Task: estimate the SevenNet-0 (machine-learned potential) result for a (100) slab of NaBGeO4 in I-4, no. 82 (12.1 Å thin film).
Answer: surface energy 1.3 J/m²